compound, symmetry, theory, result
Na3Cr3VSe8, R-3m, r2SCAN, calculated band gap 0.00 eV
Ga2VCl8, C2/c, r²SCAN+U+rVV10, energy above hull 0.0 meV/atom; density 2.85 g/cm³
Y2Ga2Al3, C2/m, r2SCAN, mean Bader basin volume (Y) 16.5 Å³; mean Bader basin volume (Ga) 25.1 Å³; mean Bader basin volume (Al) 18.9 Å³
ScMg2Pd2, C2/m, r2SCAN, reflectance (450 nm) 46 %; reflectance (550 nm) 56 %; reflectance (633 nm) 64 %; reflectance (650 nm) 65 %
NaTiO(PO4), Pna21, r²SCAN shifted to the HSE06 gap, refractive index at 589 nm (along a) 1.78; refractive index at 589 nm (along b) 1.78; refractive index at 589 nm (along c) 1.85
BaCuMgF7, P21/c, r2SCAN, "electrons per atom (filled shells, Ba 5p) 6.0; band centre from the valence band top (filled shells, Ba 5p) -8.59 eV; electrons per atom (filled shells, Cu 3d) 8.7; band centre from the valence band top (filled shells, Cu 3d) -3.36 eV; electrons per atom (filled shells, F 2p) 5.7; band centre from the valence band top (filled shells, F 2p) -1.94 eV"
Bi2Pd(SeO3)4, P21/c, r2SCAN, electron effective mass 6.10 electron masses
Ba4Sr2Ca3, C2/m, r2SCAN, elastic constant (C44) 11.8 GPa; elastic constant (C55) 1.7 GPa; elastic constant (C66) 11.4 GPa; elastic constant (C15) 0.7 GPa; elastic constant (C25) -0.2 GPa; elastic constant (C35) 0.4 GPa